Calculated properties

## CaAgTi(PO4)3 in R3c
r²SCAN results
stiffness matrix element C11: 168 GPa
stiffness matrix element C12: 75.0 GPa
stiffness matrix element C13: 89.8 GPa
stiffness matrix element C33: 162 GPa
stiffness matrix element C44: 51.3 GPa
stiffness matrix element C14: -0.7 GPa